the Σ81 (778)[1-10] symmetric tilt grain boundary in bcc Ta was studied in DFT (r2SCAN) (remark: not checked against measurements), where its ideal work of cleavage of the bulk crystal on the GB planes equals 5.94 J/m^2.
An O atom (bonded to 1 In, 2 Ga and 1 Zn; 3.43 Å from the defect) at interstitial H (charge +1; as a hydroxyl; nearest metals Ga at 2.4 Å, Zn at 2.4 Å, Zn at 2.5 Å, Zn at 2.8 Å and Ga at 2.9 Å) in amorphous InGaZnO4 was studied in DFT (r2SCAN) (remark: not checked against measurements; a learned potential made the glass; without the cell's charged background, about 0.2 eV higher per unit of positive charge; with the core hole its sign may differ), where its initial-state ΔBE(O 1s) vs. the O mean in the defect-free film equals 1.06 eV and its initial-state oxygen 1s core-electron binding energy minus that of the same atom without the defect equals 0.61 eV.
An O atom (bonded to 1 Al at 1.89 Å, 2 Hf at 2.07 to 2.16 Å and 1 Ti at 2.22 Å; bonded to the added Al; 2.1 Å into the amorphous HfO2 from the electrode's outer plane) at Al on N's site (2.3 Å into the amorphous HfO2 from the electrode's outer plane) in a stack of amorphous HfO2 and amorphous SiO2 between TiN(001) electrodes with 1.7 more O per nm² was studied in r2SCAN ΔSCF (remark: atoms' shifts narrowly missed their lab check; one small model of the interface; includes a wider rearrangement of the stack; atoms move off their sites; the shift's zero is unsure by a few tenths of an eV), where its O 1s core-level shift (CLS) referenced to the average binding energy 3 to 5.5 Å from the metal in amorphous HfO2 with the defect absent equals 0.53 eV.
Within r2SCAN+rVV10, isopropoxodimethylaluminium adsorbed on a full inhibitor layer of acetic acid (bound by AcOH → C2H3O2* + ½ H2; 7.6 per nm²) on bare Ru(0001) (1.57 nm² cell) (remark: not checked against measurements; the inhibitors move aside, over an unknown barrier) is found to have an E_ads of the molecule (negative = bound) of -1.09 eV.
Interstitial N next to interstitial N in wurtzite GaN (P63mc) (charge +2, atom: Ga with 5 N at 1.85 to 2.39 Å and 2 Ga at 2.68 Å, 1.9 Å from the defect) was studied in PBEsol ΔSCF on r2SCAN geometries (remark: such values missed their lab check, which had only other elements), where its ΔEB(Ga 2p) relative to the perfect crystal equals 1.29 eV.
Oxygen in an interstitial position paired with oxygen in an interstitial position in 4H-SiC (4H polytype, charge -2, Cs symmetry) was studied in HSE06 at r2SCAN's lattice, where its d(O–C) at the defect equals 1.420 Å and its ⟨d(O–Si)⟩ over 2 Si neighbours of the defect O closest to Si equals 1.777 Å.
the pre-reaction complex of the gas-phase ligand exchange MoOF4 + SiH(CH3)3 → MoH(O)F3 + SiF(CH3)3 (singlet) was studied in ωB97M-V//ωB97X-D3(BJ) (remark: not checked against measurements), where its H(298 K) − ΣH(free reactants, 298 K) equals -31.3 kJ/mol.
the surface reaction MoF6(ads) + SiH3(ads) → MoF5(ads) + SiH3F(ads) on Mo(110) was studied in harmonic transition-state theory on optB88-vdW//rev-vdW-DF2 (remark: the same calculation in rev-vdW-DF2 missed its lab check on barriers; an adsorbed state has a lower form, perhaps behind a barrier; only an estimate, as no saddle converged), where its log10 of the forward rate constant in s⁻¹ at 200 °C, per site at unit coverages equals -0.4, its log10 of the forward rate constant in s⁻¹ at 300 °C, per site at unit coverages equals 1.8 and its log10 of the forward rate constant in s⁻¹ at 400 °C, per site at unit coverages equals 3.4.
Ca3Hf2O7 in the Ruddlesden-Popper structure ((001) film at +2% biaxial strain, space group Cmc21, the ideal Ruddlesden-Popper cell's axes a ≤ b) was studied in DFT-PBEsol (remark: the same calculation in PBEsol on the r2SCAN+rVV10 structure missed its lab check), where its ε∞,aa equals 4.22, its ε^∞_bb equals 4.22 and its ε∞ (E ∥ c) equals 4.11.
Within PBEsol ΔSCF on r2SCAN+rVV10 geometries, a Cl atom (bonded to Ta; Cl-Ta 2.26 Å) of intact adsorbed TaCl5 on α-SiO2(0001) (quartz) with 9.7 geminal Si–OH groups per nm² (coverage 0.70 per nm²) (remark: not checked against measurements) is found to have a ΔBE(Cl 2p3/2) vs. Cl bonded to Ta at 2.27 Å in TaCl5(g) of -1.00 eV.
substitutional Ir on the Al site at the 52.2° Σ75 (3 -4 0)/(2 -11 10) asymmetric grain boundary in CsCl-type IrAl (lowest arrangement found, 2.98 antisite atoms per nm²) was studied in LAK + Landauer transport (remark: the same calculation in r2SCAN missed its lab check on pure metals' clean boundaries; may not be converged), where its areal resistance equals 10.4 fΩ m², its ⟨R⟩, average electron reflection probability equals 74.5 % and its specific Landauer conductance (per unit area) equals 0.07181 ×10¹⁵ S/m².
an unsupported (011) nanosheet comprising 4 cationic layers of orthorhombic Pca21-HfO2 (polar axis c, with 3 H2O taken up on each face and 1 × (H⁺ taken off on the positive face and H⁺ added on the negative face) per 37 Å² cell) was studied in r2SCAN+rVV10 (remark: not checked against measurements), where its σ_surf along the 5.22 Å cell vector (tension-positive convention) equals -0.90 N/m, its surface stress f⊥ (perpendicular to the 5.22 Å cell edge, positive for tension) equals 0.95 N/m and its magnitude of the shear component of the surface stress along the 5.22 Å axis equals 0.03 N/m.